Simulation summary

When Al4Ga4S4SeTe3 in P3m1, No. 156 is calculated with r²SCAN+D3(BJ), the conduction-band effective mass is 0.49 m₀.
We ran r²SCAN+rVV10 on B2GaN2P in Fmm2, No. 42 and found that its conduction-band effective mass is 0.36 m₀.